{"compound": "SiH₃SiH₂SiH₂/NiSi(010) (Ni/Si-terminated, axis convention b < a < c)", "method": "optB88-vdW//rev-vdW-DF2", "remark": "the same calculation in rev-vdW-DF2 missed its lab check", "formation energy (against SiH4(g) and H2(g)) [eV]": -1.37}
{"compound": "adsorbed Rh(C₂H₄)F₅ on Rh(111)", "method": "RPBE//rev-vdW-DF2", "remark": "the same calculation in rev-vdW-DF2 missed its lab check; some starts fell apart, so it may be short-lived", "formation energy (against Rh(s), CH4(g), HF(g) and H2(g)) [eV]": 4.99}